First-principles data

crystal; space group; case; theory; remark; result
monoclinic AgAu2CuNi4Pb8; C2/m; -; PBEsol; -; "density of states within about 0.4 eV of the Fermi energy 0.553 states/eV per atom; ω_max(Γ) of the simulation cell 205.5 cm-1; enthalpy of mixing ΔH_mix from the P2/m end members Ni2AuAgPb4 and Ni2AuCuPb4 2.005 meV/atom"
rhombohedral LaNiSi2; R-3m; -; PBEsol; -; ΔEf -0.83 eV atom⁻¹
AuSe6Br2; P-1; neutral Au interstitial, 27-atom cell; r²SCAN+D3(BJ); -; greatest distance moved by any host atom 0.488 Å
tetragonal AlCaSiZn2; I-4m2; -; PBEsol; -; density of states within about 0.4 eV of the Fermi energy 0.226 states/eV per atom
orthorhombic CaIrO3; Pnma; (0 0 1) surface, 5.3 Å film; PBEsol; -; specific surface energy 1.40 J/m2
rhombohedral BiLa2S; R-3m; (10-10) surface, 7.6 Å film; r2SCAN; -; calculated electronic band gap 0.00 eV
trigonal Mg5O6Zn; P-3m1; In_{Zn}, 1 in 4; PBEsol; -; "calculated maximum bandgap in the neighbourhood of the Fermi energy 2.909 eV; calculated HOMO-LUMO gap 0.000 eV"
tetragonal Ga2SeSi; I-42d; -; r2SCAN; -; directionally averaged hole effective mass (harmonic mean) 0.206 m₀
D024 Pt3Ti; -; Lu_{Ti} (site 2 of 2), 1 in 8; HSE06; -; density of states within about 0.4 eV of the Fermi energy 0.301 states/eV per atom
trigonal AlCo2Si2; P-3m1; Ge_{Al}, 1 in 9; r2SCAN; -; density of states within about 0.4 eV of the Fermi energy 0.301 states/eV per atom
tetragonal GeLi2O5V; P4/nmm; Bi_{Ge}, 1 in 4; r²SCAN+rVV10; -; "total spin magnetic moment of the cell 3 μ_B; maximum local spin moment 0.601 μ_B"
hexagonal O3Ru; P6_322; (11-20) surface, 9.4 Å film; PBEsol; -; electron work function 6.62 eV
tetragonal NiTl6; P4/mmm; -; PBEsol+DMFT; -; "maximum PM-phase persistent d-shell moment 0.119 μ_B; maximum equal-time d-shell moment 0.973 μ_B; mass enhancement factor 1.167"
rhombohedral ordered AlP0.6As0.2Sb0.2; R3m; (11-20) surface, 6.0 Å film; r²SCAN+rVV10; doubtful: it includes the strain energy of another functional's geometry; specific surface energy 0.99 J/m2
monoclinic ordered NbMo0.25W0.75B; Cm; -; PET-MAD-S 1.6 (machine-learned potential); -; bulk modulus B0 233 GPa
tetragonal I2O2Sr2Zn; I4/mmm; 2D sheet, 2 layers; MACE-MPA-0+D3(BJ) (machine-learned potential); -; cleavage energy 0.34 J/m2